DFT results

crystal  symmetry  case  functional  remark  result
first intermediate in the aqueous cleavage of the B-N bond of B(OH)2-NHB(NH2)2 (a cluster model of boron nitride) by acid hydrolysis with H3O⁺  -  3 further explicit waters, etchant at 1 mol/L, associative path; at this point: adduct  ωB97M-V/SMD//B3LYP-D4  -  B-N Wiberg bond order (bond to the leaving group) 0.60; IAO charge on the central B atom 0.90 e; intrinsic atomic orbital (IAO) charge of the departing nitrogen -0.72 e
acetylacetone (enol) adsorbed on hydroxylated monoclinic HfO2(001), with 7.6 bridging OH per nm²  -  coverage 0.95 per nm², intact  RPA@PBEsol//r²SCAN+rVV10  not checked against measurements; at best metastable, as a reacted form is lower in r2SCAN+rVV10  adsorption energy E_ads (negative = exothermic) -1.00 eV
rutile-phase TiO2 containing 2 La in place of Ti and 1 vacant O site per 16 formula units  -  most stable of the configurations considered, sp. gr. P1, a ≤ b (ideal rutile axes), single domain at 0 K, cell fixed at its stress-free shape and volume  r²SCAN+rVV10 with PBEsol's Born charges and ε∞  this method missed its lab check; the rutile cell is partly reconstructed; the rutile cell can't hold a distortion that may lower it; undoped rutile TiO2 comes out much too soft  ΔD/(ε_0 ΔE) along c between E = ±1 MV/cm 76.0; ΔP_c at 1 MV/cm (E ∥ c, stiffer sense) 6.58 μC/cm2; volumetric energy density stored at a c-axis bias of 1 MV/cm of the stiffer polarity 3.35 J/cm³; dielectric polarization induced by a c-axis bias of 1 MV/cm of the softer polarity 6.70 μC/cm2; dielectric energy storage density at 1 MV/cm along the more polarizable of the +c and −c directions 3.42 J/cm³
Ge–Ge bond scission by NH2O⁻ in water for the germanium model cluster Ge(GeH3)(OH)2–GeH3  -  1 M etchant, 3 more waters treated explicitly, associative channel  ωB97M-V/SMD//B3LYP-D4  this method missed its lab check; ωB97M-V's barriers for Ge and SiGe are far above those from measured etch rates  gas-phase ΔE_el part of the activation Gibbs energy at 25 °C 88.6 kJ mol⁻¹; continuum solvation term of the activation Gibbs energy ΔG‡ at 25 °C 0.9 kJ mol⁻¹; ZPE part of the Gibbs barrier (25 °C) -17.5 kJ mol⁻¹; thermal correction to ΔH‡ at 25 °C (ZPE not included) 0.0 kJ mol⁻¹; entropic barrier −TΔS‡ at 25 °C 0.0 kJ mol⁻¹
gas-phase reaction Al(CH3CH(CH2)CH3)I2 → Al(CH3)I2 + CH3CHCH2  -  -  transition-state theory on PBE0-D3(BJ) with Lindemann falloff  the same calculation in ωB97M-V missed its lab check on main-group rates  log10 k(T, p) in s⁻¹ for T = 300 °C, p = 100 Pa, bath gas N2 -0.5
NiSi  Pnma, #62  unsupported (001) film with a thickness of 0.84 nm, made, 12 atomic layers thick, terminated on each side by Si 0.59 Å above the next Ni plane before relaxation, ordered top-side F adsorption at 5.9×10¹⁴ atoms/cm²  r2SCAN meta-GGA  not checked against measurements  surface binding energy per adsorbed F atom with respect to ½ F2 (negative if favourable, not ZPE-corrected) -4.66 eV
one Ti adatom on unsupported puckered single-layer SnS  -  -  r²SCAN+rVV10  the same atoms are lower as another defect; depends on the cell's size; not checked against measurements  binding energy of the free neutral atom to the sheet (positive if bound) 2.80 eV
Mo(NH)F2(a) + H(a) → Mo(NH)F(a) + HF(a) step on a β-Mo2N(001) slab with both Mo and N in the terminating layer  -  -  optB88-vdW//rev-vdW-DF2  the same calculation in rev-vdW-DF2 missed its lab check  transition-state energy relative to the separately adsorbed reactants 1.54 eV
amorphous TiO2 with 4.1×10¹⁴ OH/cm²  -  bis(dimethylamino)dimethylsilane adsorbed, surface cell area 1.46 nm², p = 10 Pa  transition-state theory on r²SCAN+rVV10  not checked against measurements; one patch of a glass that a learned potential made  log10 of the equilibrium fractional coverage by the intact molecule at 250 °C, ignoring reactions -4.6
TiN(001)–amorphous SiO2–TiN(001) junction with O added at an areal density of 1.7 nm⁻²  -  Si atom (bonded to 1 H at 1.58 Å, 4 O at 1.71 to 1.89 Å and 1 N at 1.94 Å; bonded to the added H; 2.1 Å into the amorphous SiO2 from the electrode's outer plane) at interstitial H (2.0 Å into the amorphous SiO2 from the electrode's outer plane) in a stack  LAK ΔSCF on r²SCAN geometries  atoms' shifts narrowly missed their lab check; one small model of the interface; the shift's zero is unsure by a few tenths of an eV; the frozen core made Si's shifts 12% too large in test molecules  E_B(Si 2p) − ⟨E_B⟩(Si 2p in defect-free amorphous SiO2, 3–5.5 Å from the metal) -0.80 eV
wurtzite AlN with Ca on 4.17% of the cation sites and Ge on 4.17% of the cation sites  -  stress-free, one quasi-random Al44Ca2Ge2N48 cell  DFT (PBEsol)  the same calculation in r2SCAN+rVV10 missed its lab check  ordinary component of the high-frequency dielectric tensor, E ⊥ c 4.68; ion-clamped dielectric constant parallel to c 4.89
the transition state of the gas-phase ligand exchange SiCl(CH3)3 + SiH3N(CH3)2 → SiCl(CH3)2(N(CH3)2) + SiH3CH3  -  singlet path  ωB97X-D3(BJ)  -  distance between the Si and C atoms of the bond being broken 2.35 Å; MBO of the breaking Si–C bond 0.44; distance between the Si and N atoms of the bond being broken 1.89 Å; MBO of the breaking Si–N bond 0.69; r(Si–N) for the bond being formed 1.84 Å; Mayer bond index for the forming Si-N bond 0.76